| compound | space group | functional | result |
|---|---|---|---|
| C24H24O18Yb2 | P-1 | r2SCAN+rVV10 | site-resolved magnetic moment (Yb) 0.95 μB |
| Zr4AuC3 | #194 | DFT (r2SCAN) | site-resolved magnetic moment (Au) 0.04 μB |